Q: What does HSE give for B_C associated with H near the interface of SiO2 on 4H-SiC(11-20) (Δz = 2.2 Å into 4H-SiC from interface 1) (remark: one site in one model)?
A: The net spin moment of the cell at charge -1 is 1 μ_B and the max. Hirshfeld spin per atom (Si, q = -1) is 0.37 μ_B.